Calculations on In<sub>4</sub>Te<sub>2</sub>S [P2<sub>1</sub>2<sub>1</sub>2, #18] with Boltzmann equation in r2SCAN+rVV10 yield a r2SCAN BTE mode-averaged phonon linewidth normalized by frequency at 300 K of 8.50 %.

Calculations on TlGeTe<sub>2</sub> [P2<sub>1</sub>/c, #14] (temperature: 300) with Boltzmann equation in r2SCAN+rVV10 yield a r2SCAN BTE mode-averaged phonon linewidth normalized by frequency at 300 K of 5.64 % and a Wigner coherence term as a fraction of the total lattice thermal conductivity at 300 K (r2SCAN, Boltzmann transport) of 46.00 %.

With Boltzmann equation in r2SCAN+rVV10, we obtain for indium(III) selenide [Cc, #9] (temperature: 300) a r2SCAN BTE mode-averaged phonon linewidth normalized by frequency at 300 K of 8.78 %.

Calculations on NaCl-type barium oxide (temperature: 300) with Boltzmann equation in r2SCAN yield a r2SCAN BTE mode-averaged phonon linewidth normalized by frequency at 300 K of 9.85 %.

With Boltzmann equation in r2SCAN, we obtain for GeB<sub>39</sub>As<sub>37</sub>Te [P3, #143] (temperature: 300) a r2SCAN BTE mode-averaged phonon linewidth normalized by frequency at 300 K of 0.03 %.

Calculations on InHg<sub>2</sub>CuS<sub>4</sub> [I-42m, #121] (temperature: 300) with Boltzmann equation in r2SCAN yield a r2SCAN BTE mode-averaged phonon linewidth normalized by frequency at 300 K of 4.00 % and a Wigner coherence term as a fraction of the total lattice thermal conductivity at 300 K (r2SCAN, Boltzmann transport) of 8.00 %.

With Boltzmann equation in r2SCAN+rVV10, we obtain for Tl2In2Ga2Te9 [P-4] (temperature: 300) a r2SCAN BTE mode-averaged phonon linewidth normalized by frequency at 300 K of 5.42 % and a Wigner coherence term as a fraction of the total lattice thermal conductivity at 300 K (r2SCAN, Boltzmann transport) of 28.28 %.

Calculations on VCaKO<sub>4</sub> [P-1, #2] (temperature: 300) with Boltzmann equation in r2SCAN yield a r2SCAN BTE mode-averaged phonon linewidth normalized by frequency at 300 K of 24.39 %.

Calculations on VS [Pmmn] (temperature: 300, grain: 20) with Boltzmann equation in r2SCAN yield a r2SCAN BTE mode-averaged phonon linewidth normalized by frequency at 300 K of 0.93 % and a Wigner coherence term as a fraction of the total lattice thermal conductivity at 300 K (r2SCAN, Boltzmann transport) of 0.69 %.

With Boltzmann equation in r2SCAN+rVV10, we obtain for VMg<sub>3</sub>S<sub>4</sub> [R-3m, #166] (temperature: 300) a r2SCAN BTE mode-averaged phonon linewidth normalized by frequency at 300 K of 1.00 % and a Wigner coherence term as a fraction of the total lattice thermal conductivity at 300 K (r2SCAN, Boltzmann transport) of 4.00 %.

With Boltzmann equation in r2SCAN+rVV10, we obtain for Rb2SnTe4 [P21/c] a r2SCAN BTE mode-averaged phonon linewidth normalized by frequency at 300 K of 22.70 %.

Calculations on KTlZnSiTe4 [I222] (temperature: 300) with Boltzmann equation in r2SCAN yield a r2SCAN BTE mode-averaged phonon linewidth normalized by frequency at 300 K of 10.23 %.